DFT results

formula; space group; case; theory; result
AgIn; #12; biaxial ε∥ = -2.4%, (001) plane; GGA-PBEsol; "density of states N(E) averaged over approximately EF ± 0.2 eV 0.296 states/eV per atom; mean carrier speed at the Fermi energy 12.42 10⁵ m/s; ΔE vs. the undeformed cell 9.677 meV per atom; mean in-plane stress σ∥ (positive = tensile) -3.296 GPa"
InGa4AlP6; P3m1; -; GGA-PBE; "density ρ 3.859 g cm⁻³; mean NN distance 2.401 Å; length of lattice vector a 3.934 Å; unit-cell edge length c 19.48 Å; ⟨d⟩ from the P site to its 4 NNs 2.419 Å"